TiZrZn2 intermetallic (Fm-3m), same cell size and shape as HfZrZn2 by HSE06 (remark: doubtful) => mean Fermi velocity 3.399 10⁵ m/s
Zn3Cd intermetallic (Pm-3m) by MS-B86bl (remark: doubtful) => mean Fermi velocity 13.28 10⁵ m/s
Ni2CuGa intermetallic (P4/mmm) by optB88-vdW (remark: doubtful) => mean Fermi velocity 3.880 10⁵ m/s
NiAs-type CrTe (P63/mmc) by optB86b-vdW (remark: doubtful) => mean Fermi velocity 3.582 10⁵ m/s
BaCu (R-3m) by r2SCAN (remark: doubtful) => mean Fermi velocity 3.590 10⁵ m/s, Drude plasma energy (mean over directions) 2.613 eV, Drude plasma energy (in the basal plane) 2.600 eV
VCu intermetallic (P4/mmm) by HSE06 => mean Fermi velocity 5.104 10⁵ m/s
WCu2 intermetallic (P6/mmm), same cell size and shape as TiCu2 by BEEF-vdW (remark: doubtful) => mean Fermi velocity 2.700 10⁵ m/s
NiAs-type scandium monotelluride (P6_3/mmc), [11-20] axis strained uniaxially by +1.5% by TM (remark: doubtful) => mean Fermi velocity 3.141 10⁵ m/s
anti-CdI2-type ditantalum carbide, biaxial ε_∥ = +0.8%, (11-20) plane by r2SCAN (remark: doubtful) => mean Fermi velocity 4.438 10⁵ m/s
ScZrRuAu intermetallic (P4mm) by PBEsol (remark: doubtful) => mean Fermi velocity 3.755 10⁵ m/s
TiTaMoAl intermetallic (F-43m) by r2SCAN (remark: doubtful) => mean Fermi velocity 2.297 10⁵ m/s
CV2 (P-3m1), [11-20] axis strained uniaxially by -1.2% by MS-B86bl (remark: doubtful) => mean Fermi velocity 2.242 10⁵ m/s